First-principles data

Within ωB97M-V/SMD//B3LYP-D4, the intermediate in the aqueous cleavage of the Si-O bond of Si(CH3)3-OSiH3 (a cluster model of a low-k organosilicate) by F⁻ with NH4⁺ (3 further explicit waters, etchant at 1 mol/L, its parts already together, associative path; at this point: adduct) is found to have a Wiberg bond order between the central Si and the leaving O of 0.47, an IAO net charge q(Si) of the central atom of 1.55 e, a leaving O atom charge (IAO) of -1.01 e and a new-bond Si–F Wiberg index of 0.31.
Within r2SCAN+rVV10, an adatom of H on free-standing monolayer MoS2 (2H) under 2% biaxial tension (remark: not checked against measurements) is found to have a zero-charge defect formation energy, H<sub>2</sub> gas reservoir of 1.48 eV.